First-principles data

InGeTe2 (space group R-3m, rhombohedral)
functional: HSE
mean density of states in a window of roughly ±0.2 eV centred on EF: 0.356 states/eV per atom
average vF: 8.501 10⁵ m/s